DFT results

Calculations on an In atom (with a share of the trapped electrons; neighbours O at 2.17, 2.20 and 2.20 Å; nearest metal Zn at 2.54 Å; 2.87 Å from the defect) at an O vacancy (charge 0; the missing O was bonded to 2 In, 1 Ga and 1 Zn; nearest metals Ga at 2.0 Å, Zn at 2.5 Å, In at 2.6 Å, In at 2.9 Å and Zn at 3.3 Å) in low-density amorphous structure of InGaZnO4 at 4.75 grams per cubic centimetre with r2SCAN (remark: such values missed their lab check, which had only other elements; a learned potential made the glass) yield a ¹¹⁵In NQCC (C_Q) of -296 MHz and a quadrupolar asymmetry of 0.76.